Calculated properties

[LDA+U] Li2TaSbO6 (R-3): directional harmonic mean hole mass ⟨1/mh*⟩⁻¹ = 1.944 m_0
[DFT (PBEsol)] FIPb, atomically thin sheet, +0.75% equibiaxial in-plane strain: electron affinity χ = 4.28 eV